Simulation summary

We ran r²SCAN+rVV10 on AgIr2Mg3 (110) (space group P4/mmm) (t_film = 11.2 Å) and found that its computed band gap is 0.00 eV.

When a neutral manganese monovacancy in Al2Mn2LaC (space group P4/mmm) (24-atom simulation cell, with respect to the elemental phases) is calculated with LDA (remark: doubtful: it includes the strain energy of another functional's geometry), the formation energy is 2.44 eV.

We ran HSE06 on a (110) film of CaMgYZn (about 10 Å thick, with Ba for the outermost Ca) and found that its work function is 2.82 eV.

We ran GGA-PBEsol on manganese substituting for cobalt in ZnCo2Zr (space group Fm-3m) (on 1 of 16 sublattice sites) and found that its substitution energy is 0.99 eV.